## gaseous Co(NH2)(cod), name: amido(1,5-cyclooctadiene)cobalt
ωB97X-D3(BJ) results
r(Co-N): 1.847 Å
min. Co-C distance (centre to ligand): 2.010 Å
longest centre–ligand distance r_max(Co–C): 2.432 Å
N-Co-cod angle: 139 degrees